Calculated properties

| crystal | symmetry | case | functional | remark | result |
|---|---|---|---|---|---|
| Li3LaAt6 | C2 | neutral Li vacancy (site 1 of 3), 30-atom cell | HSE06 | - | calculated widest gap in the density of states around E_F 3.582 eV; calculated energy gap between occupied and unoccupied states 0.000 eV |
| cubic ordered Ta0.25Nb0.75Fe3 | Im-3m, no. 229 | - | SevenNet-0 (machine-learned potential) | - | formation enthalpy -0.06 eV atom⁻¹ |
| tetragonal LaAu6Si2 | P4/mmm, no. 123 | gallium dopant on a silicon site, 1 out of 8 | r2SCAN+rVV10 | - | energy of substitution -0.21 eV |
| cubic PdZn7 | Fm-3m, no. 225 | - | HSE06 | - | mean density of states in a window of roughly ±0.4 eV centred on E_F 0.194 states/eV per atom |
| monoclinic Pt2S3 | C2/m, no. 12 | selenium dopant on a sulfur site (site 3 of 3), 1 out of 18 | GAM | doubtful: it includes the strain energy of another functional's geometry | energy of substitution 0.02 eV |
| rhombohedral ZnCN2 | R-3m, no. 166 | neutral carbon-on-nitrogen antisite, supercell of 32 atoms | r2SCAN | - | average nearest-neighbor outward relaxation at the defect site 0.035 Å; maximum host-atom displacement 0.058 Å |
| LaNiSb | P63/mmc | (11-20) surface, 8.7 Å film | WC | doubtful: it includes the strain energy of another functional's geometry | surface energy σ 1.30 J/m^2 |
| CaMg5Sn6 | - | (010)-oriented slab, approximately 14 Å in thickness, {110}-oriented with respect to the parent tetragonal axes | PBEsol | - | calculated band gap 0.00 eV |
| rhombohedral Y2Sc3In2N7 | R3m, no. 160 | oxygen dopant on a nitrogen site (site 3 of 7), 1 out of 21 | r2SCAN+D3(BJ) | doubtful | energy of substitution -2.84 eV |
| monoclinic Ir4Ni | C2/m, no. 12 | - | r2SCAN | - | mean density of states in a window of roughly ±0.4 eV centred on E_F 0.992 states/eV per atom; spin polarization near the Fermi level -12.72 %; largest single-site spin moment (m_max) 0.627 μ_B |
| trigonal Mg3Pb3P2TeO14 | P321, no. 150 | nitrogen dopant on an oxygen site (site 3 of 3), 1 out of 28 | r2SCAN | - | total spin magnetic moment of the cell 1 μ_B; largest single-site spin moment (m_max) 0.555 μ_B |
| CsCl-type PdIn | - | chromium dopant on a palladium site, 1 out of 16 | PBEsol | - | energy of substitution 2.15 eV |
| IrCu | - | (100) film, about 11 Å thick ({111} on the underlying cubic axes), with Ag for the outermost Cu | LDA | - | calculated band gap 0.00 eV |
| tetragonal Pt2NiCu3 | I41/amd, no. 141 | (001) facet, 16.5 Å thick layer | r2SCAN+rVV10 | - | vacuum work function 5.35 eV |
| CsMg4SbBi2 | P4/mmm | neutral Bi interstitial, 32-atom cell, from the pure elements | vdW-DF-C09 | doubtful: it includes the strain energy of another functional's geometry | formation enthalpy 1.51 eV |
| trigonal Y3PBi2 | P-3m1, no. 164 | neutral yttrium vacancy (next to 3 Bi and 3 P), supercell of 24 atoms | r2SCAN | - | mean density of states in a window of roughly ±0.4 eV centred on E_F 0.334 states/eV per atom |
| tetragonal Sc4FeAl3 | P4/mmm, no. 123 | (110) facet, 4.5 Å thick layer | HSE06 | doubtful: it includes the strain energy of another functional's geometry | surface energy σ 1.53 J/m^2 |
| trigonal K2Pb2Ge2O7 | P-3, no. 147 | (10-10) facet, 10.0 Å thick layer | LDA | doubtful: it includes the strain energy of another functional's geometry | surface energy σ 0.69 J/m^2 |
| trigonal GaAl2N2As | P3m1, no. 156 | neutral nitrogen-on-arsenic antisite (site 2 of 2), relative to the pure elements, supercell of 48 atoms | LDA | doubtful: it includes the strain energy of another functional's geometry | formation enthalpy -1.87 eV |
| perovskite SrIrO3 | - | (100) facet, 5.6 Å thick layer | PBEsol | - | mean density of states in a window of roughly ±0.2 eV centred on E_F 0.595 states/eV per atom |
| tetragonal Ta8Pt | I4/mmm, no. 139 | (100) facet, 4.8 Å thick layer | r2SCAN+SOC | doubtful: it includes the strain energy of another functional's geometry | surface energy σ 3.28 J/m^2 |
| cubic double perovskite Ba2UZnO6 | - | vanadium dopant on a uranium site, 1 out of 4 | PBEsol | - | a-axis lattice constant 8.245 Å; mean distance between the dopant and its 6 nearest neighbours 1.899 Å; volume change per atom -3.604 % |
| hexagonal Mg15Si | P-6m2, no. 187 | neutral interstitial nitrogen atom, supercell of 48 atoms, under silicon-rich conditions | optB88-vdW | doubtful: it includes the strain energy of another functional's geometry | formation enthalpy -1.81 eV |
| trigonal Nb10Ge7 | P-31m, no. 162 | neutral niobium vacancy (site 1 of 3), supercell of 34 atoms, under niobium-rich conditions | PBEsol | - | formation enthalpy 1.88 eV |